First-principles data

Sn6Au2Pd (C2/m), (100) surface plane, 20.2 Å film | vdW-DF-cx (remark: doubtful: it includes the strain energy of another functional's geometry) | specific surface energy: 0.9 J/m²
AuHf4GeN2 (P-6m2), (11-20) surface plane, 4.8 Å film | MACE-MPA-0 (machine-learned potential) | specific surface energy: 1.6 J/m²
NiTiP (Pnma), (001) surface plane, 10.3 Å film | HSE | work function Φ: 3.7 eV
CuTeSeCl (P21/c), sheet, 2 layers | r²SCAN+D3(BJ) | IP: 5.4 eV
LuTeH (P-6m2) | HISS | average electron effective mass: 0.28 m0
Nb2Ta2CN3 (P-3m1), (11-20) surface plane, 6.1 Å film | TASK | work function Φ: 3.1 eV
ZnRhMg (I4/mmm), (001) surface plane, 13.6 Å film | r²SCAN | average nearest-neighbor distance: 2.591 Å | film thickness t from the outermost nuclear positions: 11.69 Å | smallest interatomic separation: 2.525 Å
ordered Ga0.8Al0.2As (Imm2) | MACE-MPA-0 (machine-learned potential) | mean atomic volume: 24 Å³/atom